Computed values

Compound; Space group; Case; Method; Remark; Result
cobalt disilicide; Fm-3m, #225; Na-on-Co substitution, chemical potentials bounded by the elemental phases or spontaneous vacancy formation, competing compounds not considered; optB86b-vdW on r²SCAN geometries; not checked against measurements; "solution energy of Na under Co-rich conditions, relative to bulk Na 4.89 eV; solution energy of Na under Si-rich conditions, relative to bulk Na 3.55 eV"
reaction RuO(dmbd)* → RuO* + dmbd* on Ru(0001); -; dmbd: 2,3-dimethylbutadiene; r²SCAN+rVV10//rev-vdW-DF2; this method puts whole depositions too far uphill; ΔE_rxn (species adsorbed separately) -0.22 eV